First-principles data

Crystal; Symmetry; Method; Remark; Energy of mixing from Y4As2Se3 and Y4P2Se3 in the P-6m2 structure [meV/atom]
AsPSe₃Y₄; P6̄m2; LDA; doubtful: the cell and its end members may not have kept one structure; -4.528